Calculated properties

PBEsol gives Ta3Ga2 (P4/mbm, tetragonal) a density of electronic states g(E) within roughly 0.2 eV on either side of the Fermi level of 0.316 states/eV per atom.